monoclinic SrIr2S4 (C2/m, #12)
functional: DFT-r2SCAN
formation energy from the elements: -0.98 eV per atom